{"compound": "two-atom system of uncharged B and Al in free space", "system": "lowest electronic state found, relative to the separate atoms", "method": "scalar-relativistic Hartree-Fock", "remark": "not checked against measurements", "interaction energy (1.3 Å apart) [eV]": 8.046, "interaction energy (1.4 Å apart) [eV]": 4.561, "interaction energy (1.5 Å apart) [eV]": 2.165, "interaction energy (1.6 Å apart) [eV]": 0.594, "interaction energy (1.8 Å apart) [eV]": -0.920}
{"compound": "two-atom system of uncharged Si and W in free space", "system": "lowest electronic state found, relative to the separate atoms", "method": "scalar-relativistic Hartree-Fock", "remark": "not checked against measurements", "interaction energy (0.25 Å apart) [eV]": 9691.3, "interaction energy (0.3 Å apart) [eV]": 6160.0, "interaction energy (0.35 Å apart) [eV]": 4123.2, "interaction energy (0.4 Å apart) [eV]": 2869.7, "interaction energy (0.45 Å apart) [eV]": 2045.9, "interaction energy (0.5 Å apart) [eV]": 1476.8}